Computed values

Q: What does ensemble Monte Carlo (on r2SCAN's valleys corrected by HSE06) give for SnIn$_{2}$HgMg$_{2}$Ge$_{2}$P$_{8}$ [P-4] (bands: hse06, direction: fastest, kelvin: 300, field: 100, length: 50)?
A: The electron mobility along the field by Monte Carlo is 2000 cm²/(V s).

Q: What does ensemble Monte Carlo (on r2SCAN's valleys corrected by HSE06) give for ZnBe$_{5}$As$_{2}$Se$_{3}$ [Imm2] (remark: with couplings borrowed from higher states)?
A: The electron mobility along the field by Monte Carlo is 28 cm²/(V s), the mean energy of electrons at 100 kV/cm is 0.044 eV, the mean velocity of electrons over their first 50 nm at 100 kV/cm is 0.24 10⁷ cm/s and the drift velocity of electrons at 100 kV/cm is 0.24 10⁷ cm/s.

Q: What does ensemble Monte Carlo (on r2SCAN's valleys corrected by HSE06) give for InAlP2 [I-42d] (bands: hse06, direction: fastest, kelvin: 300, field: 100, length: 50)?
A: The electron mobility along the field by Monte Carlo is 630 cm²/(V s).

Task: estimate the ensemble Monte Carlo (on r2SCAN's valleys corrected by HSE06) result for CuSi$_{2}$BS$_{6}$ [I-42d] (bands: hse06, direction: fastest, kelvin: 300, field: 20, length: 50).
Answer: electron mobility along the field by Monte Carlo 360 cm²/(V s)